At the r2SCAN level, the (010) surface of InSn (Cmme) (9.3 Å film) shows a calculated energy band gap of 0.00 eV. Experiment gives bulk InSn (phase not stated) a band gap of 0 eV (a metal, no gap).
At the LDA level, a (11-20)-oriented surface of InGaAlSb3 (P3m1) (8.9 Å slab) shows an electron affinity χ of 4.20 eV.
According to LDA, a nanosheet of TaMoSe4 (Cm) (1-layer) (remark: doubtful: it includes the strain energy of another functional's geometry) has a formation energy from the elements of -0.66 eV per atom.
According to LDA, a neutral vacant Cu site in vulcanite CuTe (32 atoms/cell) has a DOS near E_F (about ±0.4 eV) of 0.434 states/eV per atom.
At the MACE-MPA-0 (machine-learned potential) level, BaBiO2Cl (Cmcm) shows a formation energy from the elements of -2.15 eV per atom.
At the PBEsol level, a substitutional Si impurity at the Ga site (site 3 of 3) in ordered Ga0.75Al0.25Sb (R3m) (Si doping level: 8.33%) shows a lattice constant a of 4.347 angstrom, a cell length c of 42.42 angstrom, an average bond length at the dopant site (4 nearest neighbors) of 2.642 angstrom and a relative change in mean atomic volume of 0.604 %.
At the PBE+D3(BJ) level, a substitutional Se impurity at the S site in 2H-TaS2 (P6_3/mmc) (1-in-16 replacement) (remark: doubtful) shows a DOS near E_F (about ±0.4 eV) of 0.602 states/eV per atom.
According to PBEsol, a neutral Ta self-interstitial in TaPbS2 (P6_3/mmc) (32 atoms/cell) has a maximum host-atom displacement of 0.955 angstrom.
At the MACE-MPA-0 (machine-learned potential) level, a neutral W interstitial in WP (P-6m2) (36-atom cell, W-rich) shows a defect formation energy of 6.05 eV.
At the PW91 level, CsCrAsPTe7 (P1) shows a largest local magnetic moment (spin contribution) of 3.009 μ_B.
At the LDA level, a nanosheet of CeLaTe6 (Amm2) (1-layer) (remark: doubtful) shows a DOS near E_F (about ±0.2 eV) of 0.782 states/eV per atom and a degree of spin polarisation around E_F of 58.85 %.
According to HSE06, a (11-20)-oriented surface of ordered Mg0.5Cd0.5Te (R3m) (7.0 Å slab) has an electron affinity χ of 3.38 eV.
At the PBE+D3(BJ) level, a nanosheet of NbMoReS6 (Cm) (thickness of 3 layers) shows a m_h* (harmonic average over directions) of 0.923 mₑ.
According to revPBE, a neutral vacant Ga site (site 2 of 6) in a sheet of ordered GaTe0.5Se0.5 (36 atoms/cell) has a work function of 5.11 eV.
According to LDA, a (110)-oriented surface of Rb4HCl3 (P4/mmm) (16.1 Å slab) (remark: doubtful: it includes the strain energy of another functional's geometry) has a γ_surf of 0.16 J/m².
According to LDA (VWN), a sheet of PbSe (Cmcm) (3 layers) has a calculated smallest direct gap of 0.885 eV. Measurements on bulk PbSe (rocksalt, Fm-3m) find a smallest direct gap of 0.29 eV (300 K, direct).
According to PET-MAD-S 1.6 (machine-learned potential), ordered SrAl0.25In0.75Sn (P3m1) has an isotropic shear modulus μ (Hill approximation) of 23.40 GPa, an isotropic Young's modulus in the Voigt–Reuss–Hill (VRH) scheme of 58.07 GPa, a highest Gamma-point phonon wavenumber of the calculated cell of 252.2 cm-1, an energy relative to the composition-weighted average of SrInSn and SrAlSn in their P63/mmc forms of 6.531 meV/atom, an isotropic Poisson ratio (VRH) of 0.241 and a longitudinal wave speed c_L in a polycrystal of 3.578 km s⁻¹.
According to LDA, the (100) surface of tetragonal Fe2As (P4/nmm) (3.7 Å film) has a total magnetic moment per atom of 1.57 μB/atom.
According to TPSS, Sn3PbSe4 (Pm-3m) has an atomic volume of 28.1 Å³/atom.
At the SCC-DFTB (tight binding) level, a (001)-oriented surface of Si-II (4.6 Å slab) (remark: doubtful) shows a γ_surf of 0.81 J/m². As measured, Si (Fd-3m) has a surface energy of 1.24 J/m².
At the PET-OMat-S (machine-learned potential) level, Al5InGa2P6As2 (P1) shows an isotropic shear modulus μ (Hill approximation) of 41.63 GPa, an isotropic Young's modulus in the Voigt–Reuss–Hill (VRH) scheme of 104.9 GPa, a highest Gamma-point phonon wavenumber of the calculated cell of 414.9 cm-1, an energy relative to the composition-weighted average of In3GaP3As and Al3GaP3As in their Cm forms of 5.686 meV/atom, an isotropic Poisson ratio (VRH) of 0.260 and a Vickers hardness predicted by an empirical model of 6.286 GPa.
According to PBEsol, ordered Na0.5Li0.5TaO3 (R3) (remark: doubtful) has a conduction-band effective mass of 0.84 mₑ.
At the PBE level, neutral Al on the Ga site in ordered In0.5Ga0.25Al0.25Sb (Pm) (32 atoms/cell) shows a mean outward displacement of first-shell atoms from the defect site of 0.000 angstrom and a maximum host-atom displacement of 0.005 angstrom.
According to vdW-DF-cx, the (001) surface of PdSn4 (Ccce) (12.8 Å film) has a work function of 4.17 eV.
According to PBE, ordered In0.8Ga0.2Bi (I-4m2) (remark: doubtful) has a DOS near E_F (about ±0.2 eV) of 0.136 states/eV per atom.
At the PBE level, a (010)-oriented surface of CoNiGe2 (Pmc2_1) (11.9 Å slab) shows a γ_surf of 1.77 J/m².
According to PBE, a substitutional Se impurity at the Te site in Na2Te (Pnma) (1-in-8 replacement) has a lattice constant a of 7.901 angstrom, a cell length b of 4.777 angstrom, a cell length c of 9.319 angstrom, an average bond length at the dopant site (9 nearest neighbors) of 3.177 angstrom and a relative change in mean atomic volume of -2.150 %.
At the LDA level, a sheet of SbTaSe4 (Cm) (1 layer) shows a cleaving energy of 0.36 J/m².
At the PBEsol level, a (010)-oriented surface of ordered Hf0.5Zr0.5In (P2_1/m) (8.2 Å slab) shows a work function of 4.12 eV.
According to r2SCAN, a film with its surfaces parallel to the (110) planes of HfRu (around 11 Å in thickness) has a work function of 4.46 eV.
At the PBE level, Ga3Al3AsP2Sb3 (P31m) shows a density of 4.284 g/cm^3, an avg. NN distance r_NN of 2.485 angstrom, a lattice constant a of 7.188 angstrom, a cell length c of 6.863 angstrom, an average distance from As to its 4 nearest neighbors of 2.547 angstrom and an average distance from P to its 4 nearest neighbors of 2.448 angstrom.
According to PBEsol, Ga substituting for Zn in CdZnSeTe (R3m) (1 in 7) has a lattice constant a of 4.313 angstrom, a cell length c of 21.07 angstrom, an average bond length at the dopant site (4 nearest neighbors) of 2.673 angstrom and a relative change in mean atomic volume of 1.559 %.